The initial uptake of MoCl5 after the inhibitor hexanethiol (100 Pa; a full layer wherever it stays) on bare TiN(100) versus amorphous SiO2 with 4.1 OH per nm² (precursor at 10 Pa) was studied in transition-state theory on optB88-vdW//r²SCAN+rVV10 (no better than guessing on published processes) (remark: r2SCAN+rVV10 missed its lab check on sticking probabilities; first steps on ideal surfaces, not a film's selectivity; one patch of a glass that a learned potential made; the limits are for a further step that takes 1 s or no time; the slab has a lower form; this approach missed its lab check on selectivity; uptake on SiO2 may be too low; uptake on TiN(100) is rough), where its lower limit of lg(r_TiN(100)/r_SiO$_2$) at 250 °C equals -28.5, its lower limit of lg(r_TiN(100)/r_SiO$_2$) at 400 °C equals -22.9, its lower limit of lg(r_TiN(100)/r_SiO$_2$) at 550 °C equals -20.3, its upper limit of lg(R_TiN(100)/R_SiO$_2$) at T = 250 °C equals -24.7, its upper limit of lg(R_TiN(100)/R_SiO$_2$) at T = 400 °C equals -20.1 and its upper limit of lg(R_TiN(100)/R_SiO$_2$) at T = 550 °C equals -16.8.